Mg4ZnS2Se3 in Imm2, No. 44 ((001) plane strained biaxially by -0.75%) was studied in DFT-PBEsol, where its energy difference ΔE with respect to the unstrained lattice equals 0.425 meV per atom and its mean in-plane normal stress in the tension-positive convention equals -0.384 GPa.